{"compound": "ordered IrPt₃Ge₀.₅Si₃.₅", "space_group": "#6", "system": "neutral Si-site vacancy (site 2 of 7), 32-atom cell, from the pure elements", "method": "PET-OMat-S (machine-learned potential)", "formation energy [eV]": 1.77}
{"compound": "Sr₂Pd₃AgBi₄", "space_group": "#115", "system": "neutral interstitial Ag, 30-atom cell, from the pure elements", "method": "vdW-DF-cx", "remark": "doubtful: it includes the strain energy of another functional's geometry", "formation energy [eV]": 0.80}
{"compound": "Sc₂PdZn₅", "space_group": "#11", "system": "neutral Pd-site vacancy, 32-atom cell, from the pure elements", "method": "r2SCAN", "remark": "doubtful: it includes the strain energy of another functional's geometry", "formation energy [eV]": 1.69}
{"compound": "Ga₂Al₂N₃As", "space_group": "#1", "system": "neutral Al antisite on the As site (next to 1 Al and 3 Ga), 32-atom cell, from the pure elements", "method": "r2SCAN+SOC", "remark": "doubtful: it includes the strain energy of another functional's geometry", "formation energy [eV]": 2.78}
{"compound": "Sn₂Ge₄SeTe₅", "space_group": "#6", "system": "neutral interstitial Sn, 48-atom cell, from the pure elements", "method": "WC", "remark": "doubtful: it includes the strain energy of another functional's geometry", "formation energy [eV]": 0.44}
{"compound": "Y₂Ge₂Bi", "space_group": "#127", "system": "neutral Y-site vacancy, 30-atom cell, from the pure elements", "method": "r2SCAN+rVV10+SOC", "remark": "doubtful", "formation energy [eV]": 2.57}
{"compound": "ordered In₀.₃₇₅Al₀.₆₂₅P₀.₁₂₅As₀.₈₇₅", "space_group": "#160", "system": "neutral Al-site vacancy (site 5 of 5), 48-atom cell, from the pure elements", "method": "r2SCAN", "formation energy [eV]": 4.50}
{"compound": "Zr₃Au₂In", "space_group": "#123", "system": "neutral In-site vacancy, 24-atom cell, from the pure elements", "method": "r2SCAN+SOC", "remark": "doubtful: it includes the strain energy of another functional's geometry", "formation energy [eV]": 2.89}
{"compound": "Fr₂MnCl₄", "space_group": "#139", "system": "neutral Mn-site vacancy, 28-atom cell, from the pure elements", "method": "OFR2", "remark": "doubtful: it includes the strain energy of another functional's geometry", "formation energy [eV]": 2.26}
{"compound": "Nb₅Mo₅Si₆", "space_group": "#1", "system": "neutral N in an interstitial position, 32-atom cell, from the pure elements", "method": "r2SCAN", "formation energy [eV]": 0.90}
{"compound": "Cd₃Ga₂GeO₈", "space_group": "#8", "system": "neutral Ga antisite on the Cd site (site 1 of 3), 28-atom cell, from the pure elements", "method": "SevenNet-l3i5 (machine-learned potential)", "formation energy [eV]": -2.23}
{"compound": "Ga7AlN6P2", "space_group": "P3m1", "system": "neutral P vacancy (next to 4 Ga), 48-atom cell, from the pure elements", "method": "PBEsol", "formation energy [eV]": -0.60}
{"compound": "Ca₃Mg₇Zn₂", "space_group": "#12", "system": "neutral Mg-site vacancy (6-fold site), 36-atom cell, from the pure elements", "method": "HSE06", "remark": "doubtful: it includes the strain energy of another functional's geometry", "formation energy [eV]": 0.99}
{"compound": "Sc₅Ir₃", "space_group": "#193", "system": "neutral Sc-site vacancy (8-fold site), 32-atom cell, Ir-rich", "method": "TM", "remark": "doubtful: it includes the strain energy of another functional's geometry", "formation energy [eV]": 1.23}
{"compound": "Ta3TiVC5", "space_group": "R3m", "system": "neutral C vacancy (site 4 of 5), 40-atom cell, from the pure elements", "method": "mBEEF", "remark": "doubtful: it includes the strain energy of another functional's geometry", "formation energy [eV]": 0.94}
{"compound": "Ga₄Al₂AsSb₅", "space_group": "#1", "system": "neutral Ga-site vacancy (site 2 of 4), 36-atom cell, from the pure elements", "method": "r2SCAN", "remark": "doubtful", "formation energy [eV]": 2.73}